Simulation summary

[DFT (PBE)] Lu2GeSiO7 [Cm]: average distance from Lu to its 6 nearest neighbors = 2.227 Å
[PBE+D3(BJ)] LuCl₃ (lutetium trichloride) [#12]: average distance from Lu to its 6 nearest neighbors = 2.594 Å